Computed values

| crystal | case | theory | remark | surface-normal component of the infrared intensity per cell [km/mol] |
|---|---|---|---|---|
| β-Si3N4(0001) with NH2 and NH coverages of 6.0 and 6.0 nm⁻² | band of the antisymmetric Si-O stretch of O bonded to C and Si (one mode per cell) at the reacting site after the step N-H* + SiPh(OMe)3 → N-SiPh(OMe)2* + MeOH, cell covering 1.5 square nanometres | r²SCAN+rVV10 | not checked against measurements; the product may have lower forms | 16 |